First-principles data

r²SCAN gives tetragonal silica (I4/mmm) an electron mass (in the ab plane) of 0.65 m_e and an electron mass (along c) of 0.60 m_e. When SiO2 (amorphous) is measured, the electron mass is 0.5 m_e (film, tunnelling effective mass, thermally grown thin oxide, Fowler-Nordheim tunnelling).
r²SCAN+rVV10 predicts that TlSO2Cl (P21) has an electron mass (along b) of 2.3 m_e, an electron mass (at 6° from [10−1]) of 3.0 m_e and an electron mass (at 19° from [101]) of 10 m_e.
r²SCAN+rVV10 gives monoclinic thallium neodymium dysprosium selenide (Tl3Nd2DySe6) (C2/m) an electron mass (along a) of 0.51 m_e, an electron mass (along b) of 0.59 m_e and an electron mass (normal to the ab plane) of 4.9 m_e.
r²SCAN+U+rVV10 gives CsFeCrCl6 (C2) an electron mass (at 13° from [10−1]) of 22 m_e.
r²SCAN+rVV10 predicts that monoclinic boron trioxide (C2/m) has an electron mass (along b) of 0.51 m_e, an electron mass (at 3° from the normal to the ab plane) of 6.3 m_e and an electron mass (at 3° from a) of 13 m_e.
r²SCAN+rVV10 predicts that triclinic C19H14N2 (P-1) has an electron mass (at 8° from a) of 1.6 m_e, an electron mass (at 20° from the normal to the ab plane) of 4.2 m_e and an electron mass (at 17° from [011]) of 18 m_e.
r²SCAN+rVV10 predicts that triclinic C16H19NO3 (P-1) has an electron mass (at 17° from a) of 2.3 m_e, an electron mass (at 15° from [101]) of 4.8 m_e and an electron mass (at 5° from the normal to the ac plane) of 33 m_e.
r²SCAN gives trigonal lutetium silver selenide (LuAgSe2) (P-3m1) an electron mass (in the ab plane) of 0.47 m_e and an electron mass (along c) of 1.7 m_e.
r²SCAN predicts that orthorhombic Li2AgSiF8 (Cmmm) has an electron mass (along b) of 8.7 m_e and an electron mass (along c) of 18 m_e.
r²SCAN gives monoclinic lithium zinc tin sulfide (Li2ZnSnS4) (Pc) an electron mass (at 5° from the normal to the ab plane) of 0.41 m_e, an electron mass (at 5° from a) of 0.43 m_e and an electron mass (along b) of 0.66 m_e.
r²SCAN+rVV10 predicts that orthorhombic C3H10Mn2N2Se2 (Cmc2_1) has an electron mass (along c) of 1.3 m_e and an electron mass (along b) of 3.1 m_e.
r²SCAN+rVV10 predicts that orthorhombic barium scandium indium sulfide (Ba2ScInS5) (Cmc2_1) has an electron mass (along a) of 0.36 m_e, an electron mass (along c) of 0.66 m_e and an electron mass (along b) of 2.0 m_e.
r²SCAN predicts that monoclinic Bi2InS4F (C2/m) has an electron mass (normal to the ab plane) of 0.56 m_e, an electron mass (along b) of 0.81 m_e and an electron mass (along a) of 2.8 m_e.
r²SCAN+rVV10 predicts that monoclinic Tl2(SeO3)3 (P2_1/c) has an electron mass (along b) of 0.91 m_e, an electron mass (at 17° from the normal to the bc plane) of 4.0 m_e and an electron mass (at 17° from c) of 4.7 m_e.
r²SCAN predicts that monoclinic potassium plutonium fluoride (K2PuF7) (C2/c) has an electron mass (along b) of 12 m_e and an electron mass (at 16° from a) of 48 m_e.
r²SCAN+rVV10 predicts that RbNaAuAs (P21/m) has an electron mass (along b) of 0.085 m_e, an electron mass (at 17° from a) of 0.61 m_e and an electron mass (at 17° from the normal to the ab plane) of 0.74 m_e.